Simulation summary

When Ag2SrZn2 (space group No. 129) is calculated with HISS, the electronic density of states near the Fermi level (within about 0.2 eV) is 0.407 states/eV per atom.
We ran TPSSh on AsGa4In2Sb5 (space group No. 156) and found that its calculated E_gap (HOMO-LUMO) is 0.178 eV.
We ran r²SCAN+D4 on a (100)-oriented surface of Ag2Cl3Na (space group No. 139) (film thickness 5.8 Å) and found that its surface energy γ is 0.49 J m⁻².
When a neutral carbon vacancy (V_{C}) in a sheet of CS2Ta2 (supercell size: 35 atoms) is calculated with HSE, the workfunction is 5.58 eV.
When P substituting for S (5-fold site) in SnGe3S2Te2 (space group Pm) (1 in 8) is calculated with HSE, the calculated widest gap in the density of states around EF is 0.374 eV and the calculated E_gap (HOMO-LUMO) is 0.000 eV.
We ran HSE on a neutral Sc vacancy (next to 8 Au) in Sc4PtAu3 (space group Pmmm) (32-atom cell, from the pure elements) (remark: doubtful: it includes the strain energy of another functional's geometry) and found that its formation energy is 2.09 eV.
We ran r²SCAN+rVV10 on neutral copper on the titanium site (Cu_{Ti}) in Al4CoCuTi2 (space group No. 166) (supercell size: 32 atoms) and found that its electronic density of states near the Fermi level (within about 0.4 eV) is 0.624 states/eV per atom.
When an iodine atom occupying a selenium lattice site (I_{Se}) (6-fold site) in CaMnSe3Sr (space group No. 63) (1 in every 18 substituted) is calculated with GGA-PBEsol (remark: not the ground state), the substitution energy is 1.30 eV.
When IrOSc3 (space group No. 63) is calculated with r²SCAN, the unit cell dimension a is 3.301 angstrom, the unit-cell edge length b is 11.52 angstrom and the lattice parameter c is 8.480 angstrom.
When an aluminum atom occupying a silicon lattice site (Al_{Si}) in Hf2O8SiTi (space group No. 119) (1 in every 4 substituted) is calculated with GGA-PBEsol, the total spin magnetic moment of the cell is 0.906 μ_B and the maximum local spin moment is 0.098 μ_B.
When a neutral bromine vacancy (V_{Br}) (site 1 of 3) in AgBr3Pb (space group No. 6) (relative to the pure elements, supercell of 35 atoms) is calculated with GGA-PBEsol, the formation energy is 2.76 eV.
We ran GGA-PBEsol on an antimony atom occupying a tellurium lattice site (Sb_{Te}) in InSTe (space group No. 63) (1 in every 12 substituted) and found that its substitution energy is 0.28 eV.
We ran GGA-PBEsol on F substituting for O (site 2 of 2) in a sheet of MoO2Cl2 (1 in 8) (remark: doubtful: the result may have an error that comes from the set-up or the analysis) and found that its maximum local spin moment is 0.211 μ_B.
When a silver atom occupying a silicon lattice site (Ag_{Si}) in SiTa2 (space group No. 140) (1 in every 8 substituted) is calculated with GGA-PBEsol, the electronic density of states near the Fermi level (within about 0.4 eV) is 0.603 states/eV per atom.
We ran MACE-MPA-0 (machine-learned potential) on BaSr2Lu2O5Te (space group I4mm) and found that its E_f is -3.04 eV atom⁻¹.
We ran r²SCAN on a neutral native carbon interstitial (C_{i}) in CN3Nb4Ta4 (space group No. 156) (relative to the pure elements, supercell of 48 atoms) and found that its formation energy is -0.85 eV.
We ran r²SCAN on a (010)-oriented surface of CrPt5 (space group No. 65) (film thickness 17.5 Å) and found that its surface energy γ is 1.80 J m⁻².
When a ruthenium atom occupying a silicon lattice site (Ru_{Si}) in O4SiZr (space group No. 141) (1 in every 8 substituted) is calculated with HSE, the calculated E_gap (HOMO-LUMO) is 1.915 eV, the total spin magnetic moment of the cell is 2 μ_B and the maximum local spin moment is 1.089 μ_B.
We ran HSE06+D3 on a 2D sheet of GeS5Se5Sn4 (space group No. 8) (N = 2 layers) and found that its calculated direct band gap is 1.302 eV.
We ran HISS on Rb6Ag3Cr3Se2Cl16 (space group P1) (close pair) and found that its calculated widest gap in the density of states around EF is 1.787 eV, its calculated E_gap (HOMO-LUMO) is 1.787 eV, its total spin magnetic moment of the cell is 9 μ_B and its maximum local spin moment is 3.052 μ_B.
We ran r²SCAN on Ag3Cl5FK (space group No. 38) and found that its mean F–neighbor distance (2 nearest neighbors) is 2.278 angstrom.
We ran LDA on a (100)-oriented surface of C2NTi6 (space group No. 136) (film thickness 9.9 Å) (remark: doubtful: it includes the strain energy of another functional's geometry) and found that its surface energy γ is 3.23 J m⁻².
We ran GGA-PBEsol on a (100)-oriented surface of AgO6V2 (space group No. 2) (film thickness 3.5 Å) and found that its workfunction is 6.35 eV.
When Co2CuAl3 (space group P4/mmm) is calculated with MS1, the calculated E_gap is 0.00 eV.
When a (010)-oriented surface of Bi3PS3 (space group No. 11) (film thickness 4.1 Å) is calculated with N12-SX, the EA is 3.76 eV.
We ran HSE on NbTi (space group No. 139) and found that its electronic density of states near the Fermi level (within about 0.4 eV) is 1.291 states/eV per atom.
We ran GGA-PBEsol on a (110)-oriented surface of Co2Ni3 (space group No. 139) (film thickness 6.9 Å) and found that its net magnetic moment μ is 1.10 μB/atom.
When Cr21NbV2 (space group No. 12) is calculated with HSEsol, the electronic density of states near the Fermi level (within about 0.4 eV) is 0.413 states/eV per atom.
When an iron atom occupying a platinum lattice site (Fe_{Pt}) in HfPtSc (space group No. 62) (1 in every 8 substituted) is calculated with HISS, the electronic density of states near the Fermi level (within about 0.4 eV) is 0.477 states/eV per atom.
When CdGa3La (space group No. 22) is calculated with r²SCAN, the mean atomic volume is 21.4 Å^3/atom.
We ran HSE on a (110) slab of FeNi (t_film ≈ 10 Å, surface ∥ parent {110}_cubic, outermost Fe → Mn) and found that its calculated E_gap is 0.00 eV.
We ran MEAM (force field) on a (101)-oriented surface of CoMn8 (space group No. 139) (film thickness 6.2 Å) and found that its surface energy γ is 1.60 J m⁻².